Simulation summary

Task: estimate the DFT-r2SCAN result for the (111) face of La3TlC (space group Pm-3m, cubic) (terminated by C over La3Tl and, on the other side, terminated by La3Tl over C).
Answer: mean surface energy 0.95 J/m² and mean tensile surface stress averaged over directions 0.9 N/m

Task: estimate the DFT-r2SCAN result for the (100) face of Dy4MgRh (space group F-43m, cubic) (terminated by 4 Dy over Dy and 2 Mg and, on the other side, terminated by Dy over 2 Mg).
Answer: mean surface energy 1.18 J/m² and mean tensile surface stress averaged over directions 0.5 N/m

Task: estimate the r2SCAN+rVV10 result for the (110) face of CuCd2GaTe4 (space group I-42m, tetragonal) (terminated by CuGaTe2 over Cd2Te2 and, on the other side, terminated by Cd2Te2 over CuGaTe2).
Answer: mean surface energy 0.42 J/m² and mean tensile surface stress averaged over directions 0.4 N/m

Q: What does r2SCAN+rVV10 give for the (010) surface of C14H18Cu2N2O14 (space group P-1) (ending in H (out of HO) over CH (out of CuCHO), 2 H, C, HO2N, 2 H, ON (out of HO2N), C, half a plane of H and CuCHO and, on the other side, ending in half a plane of H over HO (out of HO2N), CuO (out of CuCHO), O, HO, O (out of HO) and 2 C)?
A: The mean surface energy is 0.30 J/m² and the mean tensile surface stress averaged over directions is 0.1 N/m.

Task: estimate the DFT-r2SCAN result for the (112) face of SrZn2AlGe (space group Imm2, orthorhombic) (terminated by Zn over SrZnAl and, on the other side, terminated by Ge over SrZnAl).
Answer: mean surface energy 0.88 J/m² and mean tensile surface stress averaged over directions 1.1 N/m

Q: What does DFT-r2SCAN give for the (101) face of NbP2S8 (space group P-4n2, tetragonal) (terminated by half a layer of S over S and, on the other side, terminated by half a layer of S over P)?
A: The mean surface energy is 0.16 J/m², the empty surface states below conduction bottom is 1.11 eV and the mean tensile surface stress averaged over directions is 0.0 N/m.

Task: estimate the DFT-r2SCAN result for the (110) face of Ta8Fe (space group I4/mmm, tetragonal) (terminated by Ta2Fe over 3 Ta and, on the other side, terminated by 3 Ta over 3 Ta).
Answer: mean surface energy 2.52 J/m² and mean tensile surface stress averaged over directions 2.5 N/m

Task: estimate the DFT-r2SCAN result for the (011) surface of Mn3Co (space group Immm) (ending in Mn over Co and, on the other side, ending in Mn over Mn and Co).
Answer: mean surface energy 2.00 J/m² and mean tensile surface stress averaged over directions 1.9 N/m

Q: What does DFT-r2SCAN give for the (11-21) face of LaNiIn (space group P-62m, hexagonal) (terminated by half a layer of NiIn over 2 Ni and, on the other side, terminated by half a layer of NiIn over La)?
A: The mean surface energy is 1.04 J/m² and the mean tensile surface stress averaged over directions is 0.9 N/m.

Q: What does DFT-r2SCAN give for the (011) face of NbReSi (space group Ima2, orthorhombic) (terminated by 2 Nb over 2 Si and, on the other side, terminated by Nb over Nb and 2 Si)?
A: The mean surface energy is 2.94 J/m² and the mean tensile surface stress averaged over directions is 4.1 N/m.

Task: estimate the r2SCAN+rVV10 result for the (210) face of ordered AlSb0.75As0.25 (space group P-43m, cubic) (terminated by Al over 2 Sb and, on the other side, terminated by Al over SbAs).
Answer: mean surface energy 1.01 J/m², empty surface states below conduction bottom 0.29 eV and mean tensile surface stress averaged over directions 2.0 N/m

Task: estimate the r2SCAN+rVV10 result for the (001) surface of chalcopyrite CdSnAs2 (space group I-42d) (ending in CdSn over 2 As and, on the other side, ending in 2 As over CdSn).
Answer: mean surface energy 0.82 J/m² and mean tensile surface stress averaged over directions 0.8 N/m

Task: estimate the DFT-r2SCAN result for the (001) face of monoclinic Cu2SnS3 (terminated by 2 S over S and, on the other side, terminated by 2 Cu over Sn).
Answer: mean surface energy 0.33 J/m² and mean tensile surface stress averaged over directions 0.6 N/m

Q: What does r2SCAN+rVV10 give for the (001) surface of ZnGaAlTe4 (space group I-4) (ending in half a plane of Ga over 2 Te)?
A: The mean surface energy is 0.63 J/m², the empty surface states below conduction bottom is 0.42 eV and the mean tensile surface stress averaged over directions is 0.9 N/m.

Task: estimate the DFT-r2SCAN result for the (100) face of V2FeGe (space group Ama2, orthorhombic) (terminated by VFeGe over V and, on the other side, terminated by V over VFeGe).
Answer: mean surface energy 2.19 J/m² and mean tensile surface stress averaged over directions 1.3 N/m

Q: What does DFT-r2SCAN give for the (102) face of ScSnTaO6 (space group P42nm, tetragonal) (terminated by O over Sn and, on the other side, terminated by O over Sc)?
A: The mean surface energy is 1.55 J/m² and the mean tensile surface stress averaged over directions is 0.0 N/m.

Q: What does DFT-r2SCAN give for the (011) face of Y4RhPt3 (space group Pmm2, orthorhombic) (terminated by half a layer of Pt over Pt, Y, Y and Pt and, on the other side, terminated by half a layer of Pt over Y, Y and Rh)?
A: The mean surface energy is 1.53 J/m² and the mean tensile surface stress averaged over directions is 0.7 N/m.

Task: estimate the DFT-r2SCAN result for the (11-20) face of MgAuGa (space group P-62m, hexagonal) (terminated by 2 Ga over 3 Au and, on the other side, terminated by Ga over 2 Mg).
Answer: mean surface energy 1.09 J/m² and mean tensile surface stress averaged over directions 0.6 N/m

Q: What does DFT-r2SCAN give for the (001) surface of TbPd2Si2 (space group I4/mmm) (ending in half a plane of Si over Tb and, on the other side, ending in half a plane of Si over 2 Pd)?
A: The mean surface energy is 1.64 J/m² and the mean tensile surface stress averaged over directions is 1.3 N/m.

Task: estimate the DFT-r2SCAN result for the (10-11) face of Sr6Ga5N (space group R-3c, rhombohedral) (terminated by Ga over Ga, Sr, SrGa (out of Sr2Ga) and Sr and, on the other side, terminated by Sr (out of Sr2Ga) over Sr and N).
Answer: mean surface energy 0.78 J/m² and mean tensile surface stress averaged over directions 0.4 N/m

Q: What does DFT-r2SCAN give for the (110) face of C15 ZrFe2 (terminated by ZrFe over Fe and, on the other side, terminated by Fe over ZrFe)?
A: The mean surface energy is 2.48 J/m² and the mean tensile surface stress averaged over directions is 1.5 N/m.

Task: estimate the DFT-r2SCAN result for the (001) face of RuAl6 (space group Cmcm, orthorhombic) (terminated by 2 Al over Al and, on the other side, terminated by Al over RuAl2).
Answer: mean surface energy 1.31 J/m² and mean tensile surface stress averaged over directions 2.2 N/m

Q: What does DFT-r2SCAN give for the (001) face of SrAgAl6 (space group P4/mmm, tetragonal) (terminated by Sr over Al and, on the other side, terminated by Al over 2 Al)?
A: The mean surface energy is 1.13 J/m² and the mean tensile surface stress averaged over directions is 1.2 N/m.

Q: What does DFT-r2SCAN give for the (110) face of Th3Si2 (space group P4/mbm, tetragonal) (terminated by Th over 2 Th and, on the other side, terminated by Si over Th2Si2)?
A: The mean surface energy is 1.50 J/m² and the mean tensile surface stress averaged over directions is 1.5 N/m.